Computed values

| Compound | Space group | Case | Theory | Remark | Result |
|---|---|---|---|---|---|
| LaYO3 | P3m1 | +2.4% biaxial strain in the (0001) plane | PW91 | - | electron effective mass m* 1.04 m0 |
| CdZn₂O₃ | Cm | under uniaxial strain of -1.5% in the [100] direction | PBEsol | - | E_strain 0.897 meV per atom; applied uniaxial stress (σ > 0 for tension) -1.350 GPa |
| PbSi3O8 | Cmmm | - | PBE | - | V/N 9.5 Å^3/atom |
| TiW₂VSi₄ | Pmm2 | - | PBE | - | heat of formation -0.22 eV/atom |
| LaPb₂TaO₆ | R-3 | R-3 ordering, 64% unlike pairs | PBE | - | heat of formation -2.31 eV/atom |
| ZrTiMo2Si4 | Pmm2 | -2% uniaxial strain along [001] | r2SCAN | doubtful | E_strain 2.794 meV per atom |
| Hf₂ZrS₆ | - | two-dimensional (2D) nanosheet, biaxially strained in plane by +2% | PBEsol | doubtful | E_strain 8.446 meV per atom |
| Ga₄TeSeS₂ | P3m1 | - | LDA | - | theoretical minimum vertical band gap 0.188 eV |